## orthorhombic AgNaSe (No. 67)
PBEsol results
density ρ: 4.350 g/cm3
nearest-neighbor distance averaged over all atoms: 2.599 angstrom
unit cell dimension a: 6.944 angstrom
b: 8.216 angstrom
unit-cell parameter c: 5.615 angstrom
Se-site bond length averaged over the 2 nearest neighbours: 2.449 angstrom

## trigonal Mg6SSe4Te (No. 156)
PBEsol results
density ρ: 3.233 g/cm3
nearest-neighbor distance averaged over all atoms: 2.559 angstrom
unit cell dimension a: 4.243 angstrom
unit-cell parameter c: 20.48 angstrom
Mg-site bond length averaged over the 4 nearest neighbours: 2.589 angstrom

## hexagonal Al3AuNi2Y3 (No. 189)
r²SCAN results
density ρ: 6.417 g/cm3
nearest-neighbor distance averaged over all atoms: 2.745 angstrom
unit cell dimension a: 7.066 angstrom
unit-cell parameter c: 3.962 angstrom
Au-site bond length averaged over the 6 nearest neighbours: 2.656 angstrom

## trigonal MgCd2Se2Te (No. 156)
r²SCAN results
density ρ: 4.888 g/cm3
nearest-neighbor distance averaged over all atoms: 2.644 angstrom
unit cell dimension a: 4.413 angstrom
unit-cell parameter c: 10.77 angstrom
Mg-site bond length averaged over the 4 nearest neighbours: 2.701 angstrom

## trigonal Mg5ZnSe4Te2 (No. 156)
PBEsol results
density ρ: 3.787 g/cm3
nearest-neighbor distance averaged over all atoms: 2.587 angstrom
unit cell dimension a: 4.274 angstrom
unit-cell parameter c: 21.01 angstrom
Zn-site bond length averaged over the 4 nearest neighbours: 2.577 angstrom

## Na2AlScTe4 (P2/m)
PBEsol results
density ρ: 4.744 g/cm3
nearest-neighbor distance averaged over all atoms: 2.928 angstrom
unit cell dimension a: 7.228 angstrom
b: 4.071 angstrom
unit-cell parameter c: 7.829 angstrom
conventional-cell β: 107.3 degrees

## tetragonal Au2Zr3 (No. 139)
r²SCAN results
density ρ: 10.75 g/cm3
nearest-neighbor distance averaged over all atoms: 2.922 angstrom
unit cell dimension a: 3.500 angstrom
unit-cell parameter c: 16.84 angstrom
Zr-site bond length averaged over the 14 nearest neighbours: 3.241 angstrom

## orthorhombic Al3RuNi (No. 63)
r²SCAN results
density ρ: 6.106 g/cm3
nearest-neighbor distance averaged over all atoms: 2.509 angstrom
unit cell dimension a: 4.293 angstrom
b: 14.20 angstrom
unit-cell parameter c: 4.294 angstrom

## triclinic C14H10N4Se4 (No. 2)
r2SCAN+D3(BJ) results
density ρ: 2.589 g/cm3
nearest-neighbor distance averaged over all atoms: 1.221 angstrom
unit cell dimension a: 3.081 angstrom
b: 7.996 angstrom
unit-cell parameter c: 14.62 angstrom
mean first-shell distance at the Se site: 1.876 angstrom

## orthorhombic InAuSr (No. 62)
PBEsol results
density ρ: 8.670 g/cm3
nearest-neighbor distance averaged over all atoms: 2.970 angstrom
unit cell dimension a: 7.653 angstrom
b: 4.742 angstrom
unit-cell parameter c: 8.432 angstrom
Au-site bond length averaged over the 9 nearest neighbours: 3.109 angstrom

## cubic PdMnFe2 (No. 225)
r²SCAN results
density ρ: 8.444 g/cm3
nearest-neighbor distance averaged over all atoms: 2.593 angstrom
unit cell dimension a: 5.989 angstrom
Pd-site bond length averaged over the 8 nearest neighbours: 2.593 angstrom

## MgCd2SnS4 (Imm2)
r2SCAN+rVV10 results
density ρ: 4.092 g/cm3
nearest-neighbor distance averaged over all atoms: 2.543 angstrom
unit cell dimension a: 7.055 angstrom
b: 7.057 angstrom
unit-cell parameter c: 8.087 angstrom
S-site bond length averaged over the 4 nearest neighbours: 2.601 angstrom